First-principles data

| Formula | Symmetry | Case | experiment | Method | Remark | Electron band mass [m_0] |
|---|---|---|---|---|---|---|
| R-niobium(V) oxide | C2/m, No. 12 | - | Nb2O5 (phase not stated): electron mass = 3 m_e (density-of-states) | GGA-PBE | - | 0.59 |
| rhombohedral sodium metaphosphate (NaPO3) | R3m, No. 160 | on the lattice of AgPO3 | - | rev-vdW-DF2 | - | 0.57 |
| monoclinic Y5LuTa2O14 | C2/m, No. 12 | on the lattice of LaY5Ta2O14 | - | GGA-PBE | doubtful | 1.79 |
| monoclinic W2Se3S | Cm, No. 8 | +3% biaxial strain in the (100) plane, other dimensions held | - | PBE+D3(BJ) | doubtful | 0.47 |